Within PET-OMat-S (machine-learned potential), Sc2Au2SnGe [P-4m2] is found to have a volume of 22 Å³ per atom.